Simulation summary

According to DFT (r2SCAN), YPd2GeSi (P4/nmm, No. 129) has a volume of 17.7 Å³/atom. According to DFT (r2SCAN), SrCu8As4 (I4/m, No. 87) has a formation enthalpy of -0.24 eV/atom.